compound, symmetry, case, method, phononic part of the thermal conductivity for heat flow along the crystallographic a axis [W m-1 K-1], phonon thermal conductivity along b [W m-1 K-1], lattice thermal conductivity along the c axis [W m-1 K-1]
silver metagermanate (Ag2GeO3), P212121, T = 300 K, r²SCAN, 1.6, 1.2, 1.4